Compound & Symmetry & System & Functional & Remark & Result \\
\hline
alpha-Al2O3 (0001) after chlorination, with 5.1 singly coordinated Cl and 5.1 bridging OH per nm² & - & etch step *AlCl + *O + HF(g) + H2O(g) → *AlCl-F + *O-H + H2O(g) (HF splitting its H-F bond over AlCl and O, with H2O as the proton's relay), simulation box with 1.37 nm² in-plane area & r2SCAN+rVV10 & - & zero-point correction ΔE_ZPE to the adsorption energy of the co-adsorbed reactant pair 0.19 eV; zero-point energy correction to the reaction energy from separated reactants to separated products 0.12 eV \\
complexation reaction [ZrF(OH)3(H2O)2] + HF ⇌ [ZrF2(OH)2(H2O)2] + H2O in aqueous medium & - & - & PBE0-D3(BJ)/SMD//B3LYP-D4 with 12 explicit outer waters & not checked against measurements, and ωB97M-V/SMD's mean absolute error on binding constants is 1.8 log units & log10(Keq) at T = 25 °C 8.6 \\
tetragonal (P42/nmc) Hf0.5Zr0.5O2 with Lu on 6.25% of the cation sites and compensating vacancies on 1.56% of the O sites & - & clamped to the polar phase's (111) plane at +2% biaxial strain, in its own lowest orientation, one quasi-random Hf15Zr15Lu2O63 cell & DFT (r2SCAN) & not checked against measurements; the tetragonal cell is distorted, and is tetragonal only on average & ⟨ε∞⟩ 4.80 \\
Al-Lu compound Al3Lu & Pm-3m, cubic & Al_Lu & PBEsol + dilute-defect thermodynamics & not checked against measurements & E_f,eff (low T, stoichiometric composition) 1.59 eV \\
reaction cyclo[C(CH2CH3)(SiH)CHCHCHCH]* → (EtCp)* + SiH* on Ni/Si-terminated NiSi(010) (axes b < a < c) & - & - & harmonic transition-state theory on RPBE//rev-vdW-DF2 & - & log₁₀ of the forward rate constant kf (s⁻¹) at 200 °C 5.7; log₁₀ of the forward rate constant kf (s⁻¹) at 300 °C 7.0; log₁₀ of the forward rate constant kf (s⁻¹) at 400 °C 7.9; log10 of the reverse rate constant in s⁻¹ at 300 °C, per site at unit coverages 3.0 \\
a parallel bilayer of WS2 sliding from AbA BcB to AbA CaC stacking & - & under a vertical pressure of 2 GPa, sites lettered from the bottom, anions in capitals & optB86b-vdW & not checked against measurements; sensitive to the choice of valence shells & Frenkel-Kontorova shear soliton energy 1.293 eV/nm; FK-model line energy of a tensile stacking boundary 2.055 eV/nm; Frenkel–Kontorova width of a tensile-type domain wall 5.13 nm \\
a-InGaZnO4 obtained at a quenching rate of 3 K ps⁻¹ & - & O atom (bonded to 2 In, 1 Ga and 1 Zn; 2.83 Å from the defect) at an O vacancy holding one H (charge +1; as H on metal; the missing O was bonded to 1 In and 2 Ga; nearest metals Ga at 1.5 Å, Ga at 2.0 Å, In at 2.5 Å, In at 3.2 Å and Ga at 3.6 Å) & DFT (r2SCAN) & not checked against measurements; a learned potential made the glass; includes a lasting rearrangement of the glass; without the cell's charged background, about 0.2 eV higher per unit of positive charge; with the core hole its sign may differ & initial-state contribution to the O 1s binding energy shift from the average over O atoms in the defect-free film 0.46 eV; O 1s BE shift (initial state only, same atom, defective minus pristine) 0.24 eV \\
wurtzite ZnO & P63mc & interstitial Zn, charge +2, atom: O with 5 Zn at 2.03 to 2.14 Å, 2.0 Å from the defect & DFT (r2SCAN) & - & ground-state Bader charge of O -1.28 e; defect-induced change in the Bader charge on oxygen -0.01 e \\
RuAl (ruthenium monoaluminide) & Pm-3m, cubic & under equibiaxial tensile strain in the (111) plane, relaxed along the normal & DFT (r2SCAN) & run without spin, though a magnetic state lies lower at the highest stress; past the first instability in r2SCAN & lowest phonon frequency at 10% biaxial strain (small-supercell wavevectors, translational modes excluded, negative if imaginary) -1.66 THz; lowest phonon frequency at 16% biaxial strain (small-supercell wavevectors, translational modes excluded, negative if imaginary) -3.35 THz \\
a-SiO2 slab with 4.1 surface OH per nm² & - & reaction O-H* + Mo(cht)(CO)3 → O-Mo(CO)3(cht·H)* (Mo(cht)(CO)3 = tricarbonyl(cycloheptatriene)molybdenum), 1.45 nm² of surface per supercell & ωB97M-V//r2SCAN+rVV10 & r2SCAN+rVV10 missed its lab check on barriers; a lower path may exist; one patch of a glass that a learned potential made; the slab has a lower form & Ea from the adsorbed state 1.19 eV; transition-state energy referenced to the reactants at infinite separation 0.03 eV \\
Pt_5/m-HfO2(-111) (clean surface) & - & lowest-energy geometry found, no chemical reaction with the support & rev-vdW-DF2 & the same calculation in r2SCAN+rVV10 missed its lab check; the program warned about an electronic state & cluster binding energy per atom with respect to atoms in vacuum (> 0 if bound) 4.34 eV \\
EtOH adsorbed on Si(111), with one Cl on each top Si atom & - & coverage 0.87 per nm², intact & HSE06-D3//r2SCAN+rVV10 & not checked against measurements & E_ads (negative for stable adsorption) -0.24 eV \\
HfSi & Pnma & 0.2 at.% excess Si & r2SCAN + dilute-defect thermodynamics & this method missed its lab check on diffusion in compounds & Q_eff for Hf vacancy-mediated diffusion, ∥ b, 300 °C (E_f + Em) 3.95 eV; Q_eff for Si vacancy-mediated diffusion, ∥ b, 300 °C (E_f + Em) 4.95 eV; Arrhenius activation energy of Db for the Hf antisite-vacancy pair at 300 °C, including defect formation and migration 13.26 eV; effective Ea of diffusion by the divacancy mechanism at 300 °C, b direction, sum of formation and migration energies 5.68 eV; Ea^eff (Si_i, b axis, 300 °C), formation + migration 4.79 eV \\
gaseous Ru(O2CH) & - & name: (formato)ruthenium & CCSD(T)//ωB97X-D3(BJ) & not checked against measurements & ionisation energy (vertical) 8.13 eV; AIE 7.79 eV; AEA 1.20 eV \\
amorphous mixed oxide of indium, gallium and zinc in the atomic proportions 4:1:1 & - & O atom (bonded to 3 In; 3.29 Å from the defect) at an O vacancy (charge 0; the missing O was bonded to 1 In, 1 Ga and 2 Zn; nearest metals Ga at 1.6 Å, In at 1.7 Å, Zn at 2.4 Å, Zn at 2.5 Å and Zn at 3.5 Å) & HSE06 on r2SCAN geometries & such values missed their lab check; a learned potential made the glass & electric quadrupole coupling constant C_Q of the O-17 nucleus 5.84 MHz \\
β-trisilicon tetranitride & - & P_Si, charge -2, spin 1/2, about C1 symmetry, nucleus: Si with 4 N at 1.72 to 1.74 Å, 5.18 Å from the atom with the most spin & DD-PBE0 on HSE06 geometries & this charge is never the stable one; the isotropic part lacks core polarization & isotropic HFCC of ²⁹Si -4.79 MHz; silicon-29 dipolar hyperfine coupling constant (A∥ − A_iso)/2 -0.30 MHz \\